DFT results

Mg2BN2I (space group C2/c); WC; volume: 16.4 A^3/atom
Hf3TeSe (space group Cmcm, #63); HSE06+D3(BJ); volume: 21.6 A^3/atom
Ga3AsBi2 (space group P3m1); r2SCAN; volume: 28.8 A^3/atom
CaSe3 (space group Pc, #7); PBEsol; volume: 24.8 A^3/atom
Al2Ga3As5 (space group I-4m2, #119); GFN1-xTB (tight binding); volume: 23.1 A^3/atom
YCuOSe (space group P4/nmm); r2SCAN; volume: 16.4 A^3/atom
MoZrTa2Si2 (space group Fmm2); PBEsol; volume: 16.1 A^3/atom
Ag2Ga2GeO6 (space group C2/m), at 9 GPa; PBEsol; volume: 11.6 A^3/atom